BEEF-vdW predicts that a Ca-for-Ag substitution in Ga3AgAs2Se2 (space group P-4m2) (substitution level 1/4) has a substitutional energy of -2.53 eV.
hybrid DFT (HSE06) gives Re substituting for Ti in NiAs-type TiSe (space group P63/mmc) (1 in 18) a substitutional energy of 3.68 eV.